Calculations on RhSn2 (Fm-3m, cubic) with WC yield a lowest zone-center optical phonon frequency (negative if imaginary) of 141.6 1/cm.
Calculations on Mn4Ru2Al3Ga3 (I4/mmm, tetragonal) with r²SCAN+rVV10 yield a cell volume per atom of 14 Å³ per atom.
Calculations on PdAuZn (Cm, monoclinic) (biaxial ε∥ = -2.25%, (001) plane) with hybrid DFT (HSE06) yield a mean density of states in a window of roughly ±0.2 eV centred on EF of 0.207 states/eV per atom, a total energy per atom referenced to zero strain of 11.26 meV atom⁻¹ and an average in-plane normal stress (+ tensile, − compressive) of -4.838 GPa.
Calculations on Zr2PdAl3 (R-3m, rhombohedral) with hybrid DFT (HSE06) (remark: without LO-TO splitting) yield a top zone-centre optical mode of 450 1/cm.
Calculations on Ga4P3Bi (R3m) with PET-OMAD-S (machine-learned potential) yield a cell volume per atom of 23 Å³ per atom.
Calculations on PbSnSSe (R3m) (+0.8% biaxial strain in the (0001) plane) with PET-OMat-S (machine-learned potential) yield a lowest zone-center optical phonon frequency (negative if imaginary) of -30.90 1/cm.
With DFT (PBEsol), we obtain for Ga6BAs7 (R3m) a cell volume per atom of 21 Å³ per atom.
With PBEsol on HSE06 bands with spin–orbit coupling, we obtain for AlBN2 (R3m) (+0.8% uniaxial strain along [0001]) an electron mobility averaged over all directions at 300 K of 261.4 cm² V⁻¹ s⁻¹, a μe along the stress axis at 300 K of 354.4 cm² V⁻¹ s⁻¹, an average electron mobility perpendicular to the stress at 300 K of 214.9 cm² V⁻¹ s⁻¹, a directionally averaged hole mobility at 300 K of 40.16 cm² V⁻¹ s⁻¹ and an average hole mobility perpendicular to the stress at 300 K of 54.68 cm² V⁻¹ s⁻¹.